rock-salt sodium iodide by PBE+D3 -> static k value 8 [experiment: static permittivity 7.28 (NaCl structure, 288 K, at 1 MHz)]
O10 Sb1 Ta3 in Amm2 by LDA (remark: doubtful: it includes the strain energy of another functional's geometry) -> formation enthalpy -2.6 eV per atom
Ag1 Ga1 O1 S1 in Pmm2, -3.6% biaxial (010) strain at constant perpendicular cell length by PBEsol -> average nearest-neighbor distance 2.051 angstrom, shortest bond length from S to its first coordination sphere 2.232 angstrom, longest S bond length in the first coordination shell 2.442 angstrom
As1 Cu3 P1 in P-6m2 by PET-OMAD-S (machine-learned potential) -> cell volume per atom 17 A^3/atom
Ge4Te3S, sheet, +1.6% biaxial strain in its plane by PBE -> ionisation energy 4.5 eV
Ba1 O1 S1 Sr1 in P4/mmm by MS2 (remark: doubtful) -> hole conductivity effective mass (directional harmonic mean) 1.202 m_e
Eu1 Si6 in Cmcm by LDA -> formation enthalpy -0.2 eV per atom
Sn3Si in R3m by TPSS -> formation enthalpy 0.1 eV per atom